Calculated properties

| Crystal | Space group | Case | Theory | Remark | Result |
|---|---|---|---|---|---|
| Si | - | B_{i}, charge state -1, free-carrier scattering neglected, defect concentration 1 × 10²⁰ cm⁻³ | r2SCAN + T-matrix and Boltzmann transport | this method missed its lab check on dopants that give free carriers; rough, as its electronic state depends on the k-points | mean phonon-defect scattering rate from the force-constant change alone (1 THz) 0.33 ns⁻¹; mean phonon-defect scattering rate from the force-constant change alone (1.5 THz) 2.0 ns⁻¹; mean phonon-defect scattering rate from the force-constant change alone (2 THz) 9.4 ns⁻¹; mean phonon-defect scattering rate from the force-constant change alone (3 THz) 140 ns⁻¹; mean phonon-defect scattering rate from the force-constant change alone (4 THz) 140 ns⁻¹; mean phonon-defect scattering rate from the force-constant change alone (6 THz) 130 ns⁻¹ |
| β-Ga2O3 | - | Al_{i}, charge state +3, free-carrier scattering neglected, defect concentration 1 × 10²⁰ cm⁻³ | r2SCAN + T-matrix and Boltzmann transport | this method missed its lab check on dopants that give free carriers; the defect's scattering is probably a little low; the longest shear waves are probably too slow | mean phonon-defect scattering rate from the force-constant change alone (1 THz) 1.5 ns⁻¹ |
| β-SiC | - | Cr_{i}, defect charge +1, spin moment 5 μB, concentration 1·10²⁰ cm⁻³, neglecting scattering by free electrons and holes | PBEsol (partly with r2SCAN force constants) + T-matrix and Boltzmann transport | the same calculation in r2SCAN missed its lab check on dopants that give free carriers; the defect's scattering is probably a little low; leaves out scattering by the defect's spin or reorientation | mean phonon-defect scattering rate from the force-constant change alone (2 THz) 0.12 ns⁻¹; mean phonon-defect scattering rate from the force-constant change alone (3 THz) 0.68 ns⁻¹; mean phonon-defect scattering rate from the force-constant change alone (4 THz) 2.4 ns⁻¹; mean phonon-defect scattering rate from the force-constant change alone (6 THz) 15 ns⁻¹; mean phonon-defect scattering rate from the force-constant change alone (8 THz) 86 ns⁻¹; mean phonon-defect scattering rate from the force-constant change alone (12 THz) 150 ns⁻¹ |
| ZnInGaO4 | R3m | Al on Zn's site, ordered model, charge +1, no free-carrier scattering, 1e20 defects/cm³ | r2SCAN + T-matrix and Boltzmann transport | this method missed its lab check on dopants that give free carriers; the defect's scattering is probably a little low; the real, disordered material conducts heat much less well | mean phonon-defect scattering rate from the force-constant change alone (0.5 THz) 0.010 ns⁻¹; mean phonon-defect scattering rate from the force-constant change alone (1 THz) 0.17 ns⁻¹; mean phonon-defect scattering rate from the force-constant change alone (1.5 THz) 1.3 ns⁻¹ |